Formula & Case & Theory & Remark & Result \\
\hline
perovskite SrTiO3 with 1 Na for Sr and 1 F for O in 8 formula units & lowest arrangement found, stress-free, space group Cm & PBEsol & not checked against measurements & calculated band gap 2.09 eV \\
(Ca, Hf)-codoped w-Al0.75Sc0.25N with Ca on 2.08% and Hf on 2.08% of cation sites & fully relaxed Al34Sc12HfCaN48 supercell, one special quasi-random structure & r2SCAN+rVV10 & the same calculation in HSE06 missed its lab check & calculated band gap (counting any defect levels) 3.77 eV \\
wurtzite Ga0.75Sc0.25N with 16.7% B on the cation sublattice & fully relaxed Ga28Sc12B8N48 supercell, one special quasi-random structure & HSE06 on r2SCAN+rVV10 geometries & this method missed its lab check & calculated band gap (counting any defect levels) 3.40 eV \\
monoclinic Hf0.5Zr0.5O2, space group P21/c, doped with nickel (6.25% of cation sites) and containing 3.12% compensating oxygen vacancies & fully relaxed Hf15Zr15Ni2O62 supercell, one special quasi-random structure & HSE06 on r2SCAN+rVV10 geometries & not checked against measurements & calculated band gap (counting any defect levels) 4.42 eV \\
sphalerite-structure GaN:B (4.17 at.% of cations) & fully relaxed Ga46B2N48 supercell, one special quasi-random structure & LDA & the same calculation in HSE06 missed its lab check & calculated band gap (counting any defect levels) 2.07 eV \\
anatase TiO2 with 4 In for Ti and 4 Sb for Ti in 8 formula units & lowest arrangement found, stress-free, space group I-4m2 & DD-PBE0 on r2SCAN+rVV10 geometries & not checked against measurements & calculated band gap 3.58 eV \\
Ga0.75Sc0.25N in the NaCl (B1) structure containing 2.08% lanthanum on the metal sites & fully relaxed Ga35Sc12LaN48 supercell, one special quasi-random structure & HSE06 on r2SCAN+rVV10 geometries & this method missed its lab check & calculated band gap (counting any defect levels) 2.43 eV \\
AlN in the NaCl (B1) structure containing 25% chromium on the metal sites & fully relaxed Al36Cr12N48 supercell, one special quasi-random structure & r2SCAN+rVV10 & the same calculation in HSE06 missed its lab check; an electronic state is unsure & calculated band gap (counting any defect levels) 1.34 eV \\
rutile TiO2 with 1 Al for Ti and 1 Ta for Ti in 8 formula units & lowest arrangement found, (101) film clamped to the lattice of SnO2, space group P1 & DD-PBE0 on r2SCAN+rVV10 geometries & not checked against measurements; for one orientation of the dopants & calculated band gap 3.57 eV \\
monoclinic (P21/c) HfO2 with Er on 18.8% of the cation sites and compensating vacancies on 4.69% of the O sites & stress-free, one quasi-random Hf26Er6O61 cell & LDA & not checked against measurements; 4f levels left out & calculated band gap (counting any defect levels) 3.72 eV \\
perovskite SrTiO3 with 1 Ga for Ti and 1 F for O in 4 formula units & lowest arrangement found, stress-free, space group Pm & DD-PBE0 on r2SCAN+rVV10 geometries & not checked against measurements & calculated band gap 3.61 eV \\
tetragonal (P42/nmc) Hf0.5Zr0.5O2 with Sr on 3.12% of the cation sites and compensating vacancies on 1.56% of the O sites & stress-free, one quasi-random Zr16Hf15SrO63 cell & r2SCAN+rVV10 & not checked against measurements; the tetragonal cell is distorted, and is tetragonal only on average & calculated band gap (counting any defect levels) 4.50 eV \\